First-principles data

Pb$_{2}$ZrNbO$_{6}$ (P4/mmm), [100] axis strained uniaxially by -2.4% by DFT (PBE) => mean density of states in a window of roughly ±0.2 eV centred on E$_{F}$ 0.377 states/eV per atom
MgY2NiLi (Cmmm) by DFT (PBEsol) => mean density of states in a window of roughly ±0.2 eV centred on E$_{F}$ 0.678 states/eV per atom
LiMo$_{3}$S$_{6}$ (P$\bar{3}$m1), under 4.5 GPa by DFT (PBE) => mean density of states in a window of roughly ±0.2 eV centred on E$_{F}$ 0.528 states/eV per atom
Ni2Ge (P63/mmc), on the lattice of Ni2In by revTPSS => mean density of states in a window of roughly ±0.2 eV centred on E$_{F}$ 0.790 states/eV per atom, largest on-site spin moment 0.001 μ_B
ThAs2 (P4/nmm) by r2SCAN meta-GGA => mean density of states in a window of roughly ±0.2 eV centred on E$_{F}$ 0.320 states/eV per atom
PbSi$_{2}$CGe$_{2}$ (P3m1), -1.6% isotropic strain within the (0001) plane by r2SCAN+rVV10 => mean density of states in a window of roughly ±0.2 eV centred on E$_{F}$ 0.235 states/eV per atom, half-trace of the in-plane stress tensor (compression negative) -3.395 GPa
MnFeSeTe (Pmm2) by DFT-LDA => mean density of states in a window of roughly ±0.2 eV centred on E$_{F}$ 0.692 states/eV per atom, average electron speed at the Fermi level 2.969 10⁵ m/s, spin polarization near E$_{F}$ 7.49 %, largest on-site spin moment 1.924 μ_B
fcc In by revPBE => mean density of states in a window of roughly ±0.2 eV centred on E$_{F}$ 0.479 states/eV per atom, average electron speed at the Fermi level 13.87 10⁵ m/s